Calculated properties

| crystal | symmetry | case | method | result |
|---|---|---|---|---|
| CsCl-type YIn | - | - | LDA | density of states within about 0.2 eV of the Fermi level 0.464 states/eV per atom; mean Fermi velocity 4.015 10⁵ m/s |
| tetragonal GePb2 | No. 119 | - | r²SCAN+rVV10 | density of states within about 0.2 eV of the Fermi level 0.239 states/eV per atom |
| monoclinic Sb2RuFeO6 | No. 12 | - | PBEsol | density of states within about 0.2 eV of the Fermi level 0.697 states/eV per atom; spin polarisation near the Fermi level -34.54 %; largest spin moment on one atom 3.183 μB |
| TiMoN2 | P-6m2 | on the lattice of ZrMoN2 | PBE | density of states within about 0.2 eV of the Fermi level 0.518 states/eV per atom; mean Fermi velocity 3.493 10⁵ m/s |
| orthorhombic VHfO4 | No. 65 | -3% biaxial strain in the (001) plane | AM05 | density of states within about 0.2 eV of the Fermi level 0.508 states/eV per atom; spin polarisation near the Fermi level 99.99 %; largest spin moment on one atom 0.981 μB |
| hcp Ti | - | +2.4% biaxial strain in the (0001) plane, other dimensions held | PBEsol | density of states within about 0.2 eV of the Fermi level 1.104 states/eV per atom; energy relative to the unstrained cell 13.43 meV/atom; mean in-plane stress, positive in tension 5.955 GPa |
| La2WMoN6 | Pmm2 | -1.2% uniaxial strain along [010] | PBE | density of states within about 0.2 eV of the Fermi level 0.085 states/eV per atom; energy relative to the unstrained cell 0.897 meV/atom; uniaxial stress, positive in tension -1.768 GPa |
| orthorhombic TaTiSi2 | No. 25 | - | PBEsol | density of states within about 0.2 eV of the Fermi level 0.553 states/eV per atom |